Q: What does r2SCAN meta-GGA give for the Li interstitial in Ge<sub>3</sub>Si<sub>13</sub> (P1, no. 1) (remark: may include the filling of a band)?
A: The E<sub>b</sub> of one added Li atom is -0.37 eV and the voltage for inserting one lithium atom is -0.37 V.

Task: estimate the r2SCAN meta-GGA result for a neutral vacancy on the N sublattice in Hf<sub>4</sub>MoC<sub>3</sub>N<sub>2</sub> (R-3m, no. 166).
Answer: net magnetic moment of the vacancy supercell relative to the pristine supercell 0.00 Bohr magnetons

Q: What does r2SCAN meta-GGA give for Zn<sub>7</sub>In<sub>8</sub>Al<sub>8</sub>SnO<sub>32</sub> (110) (Fmm2, no. 42)?
A: The γ<sub>surf</sub> is 1.04 J/m2.

Q: What does r2SCAN meta-GGA give for the (301) surface of FeCo8 (I4/mmm)?
A: The γ<sub>surf</sub> is 2.42 J/m2.